DFT results

Fe2TiV3(PO4)6 (space group P1); r2SCAN+U shifted to the HSE06 gap; n(589 nm) at 23° from c: 1.30; index of refraction at 589 nm along a principal axis tilted 46° from a: 1.64; real part of the refractive index at 589 nm with the electric field 48° off the b axis: 1.76
InTiSbO6 (space group P-31c); r2SCAN shifted to the HSE06 gap; ordinary-ray index of refraction at a wavelength of 589 nm: 2.19; n (E ∥ c, λ = 589 nm): 2.05
GeOF2 (space group P2_1); r2SCAN+rVV10 shifted to the HSE06 gap; index of refraction at 589 nm along a principal axis tilted 16° from a: 1.52; n(589 nm) at 16° from c: 1.54; b-axis refractive index at 589 nm: 1.55
plumboselite (Pb3O2(SeO3)); r2SCAN+rVV10 shifted to the HSE06 gap; na(589 nm): 2.37; b-axis refractive index at 589 nm: 2.34; n (E ∥ c, λ = 589 nm): 2.29
BaPd2S3 (space group P41212); r2SCAN shifted to the HSE06 gap; ordinary-ray index of refraction at a wavelength of 589 nm: 2.89; n (E ∥ c, λ = 589 nm): 3.64
Zn2Mn9O13 (space group P-1); r2SCAN+U shifted to the HSE06 gap; n(589 nm) at 50° from c: 1.64; index of refraction at 589 nm along a principal axis tilted 35° from a: 2.13; n(589 nm) at 46° from c: 2.29
Tl2Tm2PaS6 (space group C2/m); r2SCAN+rVV10 shifted to the HSE06 gap; refractive index at 589 nm approximately along c*: 2.46; index of refraction at 589 nm along a principal axis tilted 8° from a: 2.73; b-axis refractive index at 589 nm: 2.78
Mg2CdTeSe2 (space group Cmc2_1); r2SCAN+rVV10 shifted to the HSE06 gap; na(589 nm): 2.43; b-axis refractive index at 589 nm: 2.43; n (E ∥ c, λ = 589 nm): 2.45
K2Mg2Ge2O7 (space group P-31m); r2SCAN shifted to the HSE06 gap; ordinary-ray index of refraction at a wavelength of 589 nm: 1.75; n (E ∥ c, λ = 589 nm): 1.72
K2ReI2Br4 (space group C2/m); r2SCAN+rVV10 shifted to the HSE06 gap; n(589 nm) at 12° from c: 2.15; b-axis refractive index at 589 nm: 2.15; index of refraction at 589 nm along a principal axis tilted 46° from a: 2.35
K2Sn2S5 (space group C2/c); r2SCAN+rVV10 shifted to the HSE06 gap; b-axis refractive index at 589 nm: 2.43; refractive index (589 nm, nearly ⊥ bc plane): 2.43; n(589 nm) at 5° from c: 2.64
AuSc3O6 (space group P-1); r2SCAN shifted to the HSE06 gap; index of refraction at 589 nm along a principal axis tilted 34° from a: 2.08; n(589 nm) at 22° from c: 2.32; RI (λ = 589 nm, close to the ac-plane normal): 2.43